* Ca5 Sn4 [C2/m, no. 12]: r2SCAN bulk modulus 39 GPa
* Nb7Mn6 [R-3m]: r2SCAN nearest neighbours (Mn–Mn) 2.47 Å, nearest neighbours (Nb–Nb) 2.51 Å, nearest neighbours (Nb–Mn) 2.60 Å
* La1 O3 Rb3 [Imma, no. 74]: r2SCAN shifted to the HSE06 gap refractive index at 589 nm (along a) 1.84, refractive index at 589 nm (along b) 1.81, refractive index at 589 nm (along c) 1.84
* Au1 Nb3 Ru2 [P4/mmm, no. 123]: r2SCAN elastic constant (C11) 352 GPa, elastic constant (C12) 118 GPa, elastic constant (C13) 179 GPa, elastic constant (C33) 289 GPa, elastic constant (C44) 79.6 GPa, elastic constant (C66) 51.5 GPa
* Al3 La2 Sc1 [R3̄m, no. 166]: r2SCAN states at the Fermi level 0.47 per eV per atom
* As4 Bi6 Mg1 O20 [P1̄, no. 2]: r2SCAN shifted to the HSE06 gap refractive index at 589 nm (at 24° from b) 2.08, refractive index at 589 nm (at 43° from a) 2.12, refractive index at 589 nm (at 30° from c) 2.13
* Ca1 Fe1 O7 P2 [P1̄, no. 2]: HSE06 sizes of the largest moments within atomic spheres (Fe) 3.51 μB
* LaRu [Pnma], 99Ru Mössbauer spectrum: r2SCAN isomer shift against Ru metal (Ru) 0.29 mm/s, quadrupole coupling (Ru) 0.34 mm/s, field gradient Vzz (Ru) 4.44 ×10²¹ V/m², field gradient's asymmetry (Ru) 0.19